According to r2SCAN+rVV10//rev-vdW-DF2, *HCOOH → *HCOO + *H on PF3*-precovered Mo(110), 3.6 PF3* nm⁻² (cell cross-section 1.12 nm^2) (remark: not checked against measurements) has a reaction energy (each species adsorbed separately) of -1.12 eV.

According to r2SCAN+rVV10, a Zr monomer on bare ZrN(100) (remark: this method missed its lab check on barriers; the program warned about an electronic state) has a hopping diffusion barrier in the easiest direction of 1.016 eV.

According to HSE06+rVV10 on r2SCAN+rVV10 geometries, one Pd atom on unsupported 1H-MoS2 monolayer at 4% biaxial tensile strain with a closest pair of S vacancies split between the two faces (remark: the same calculation in r2SCAN+rVV10 missed its lab check) has a binding energy (at its deepest site, against the free atom, positive if bound) of 4.26 eV, an energy relative to the free atom (at the transition state for passing through) of -3.32 eV, an energy relative to an adatom on the pristine sheet (at its deepest site) of -1.88 eV and an energy relative to an adatom on the pristine sheet (at the transition state for passing through) of -0.94 eV.

According to r²SCAN, S_Te at the Cd core of the 30° Shockley partial dislocation in cubic CdTe (cadmium telluride) (space group F-43m) (Burgers vector 1/6⟨112⟩, line along ⟨110⟩, glide plane (111), core structure: glide set, unreconstructed, one defect per 18.5 Å of line) (remark: this method missed its lab check in Si) has a binding energy to the dislocation (positive if they attract, Fermi level 0.36 eV above the valence band) of 0.13 eV and a binding energy to the dislocation (positive if they attract, Fermi level 1.12 eV above the valence band) of 0.13 eV.

At the r2SCAN+rVV10 level, polar orthorhombic (Pca21) HfO2 with Ti on 12.5% of the cation sites ((111) film, -2% biaxial strain, Hf28Ti4O64 SQS cell, homogeneous polarization switching via the tetragonal phase) (remark: not checked against measurements; the tetragonal structure is distorted) shows a switching barrier of 55.7 meV per formula unit, an energy of the reversed state relative to the start, with the dopants left in place of -2.4 meV per formula unit, a spontaneous polarization (half the charge switched along c) of 59.7 μC/cm² and a spontaneous polarization (normal to the film) of 35.6 μC/cm².

According to HSE, interstitial H complexed with a substitutional Bi impurity in germanium-I (at the measured lattice, charge 0, C3v symmetry, local vibrational mode: the highest of 2, mainly a stretch of Ge-H) (remark: the cell may be too small) has a harmonic wavenumber (64-site cell, one k-point) of 1801 cm-1.

At the optB86b-vdW level, the AbbA BccB-stacked GaSe-type In2SSe bilayer, upper layer S-In-In-Se and lower layer Se-In-In-S from the bottom (stacking sequence read from the bottom up, capital letters denote anions) (remark: not checked against measurements) shows a valence band maximum relative to the vacuum above of -5.928 eV and a conduction band minimum relative to the vacuum above of -4.721 eV.

At the PBEsol on HSE06 geometries level, an O vacancy complexed with La at the Hf position in orthorhombic HfO2 (hafnia) (space group Pca21) (charge 0, spin 1/2, on the O site with 3 Hf at a mean 2.10 Å, about C1 symmetry, nucleus: La with 7 O at 2.30 to 2.82 Å, part of the defect, 3.68 Å from the atom with the most spin) (remark: hardly checked against measurements for such a metal; the electron may be partly the host's own; the isotropic part lacks core polarization) shows an isotropic ¹³⁹La hyperfine coupling a of 382 MHz and an axial ¹³⁹La hyperfine coupling b (A∥ = a + 2b) of 44.2 MHz.